Nb$_{2}$Ru$_{3}$Co$_{3}$ (P$\bar{4}$m2, No. 115); DFT-PBE; D(E) averaged from about 0.4 eV below to about 0.4 eV above E$_{F}$ 1.083 states/eV per atom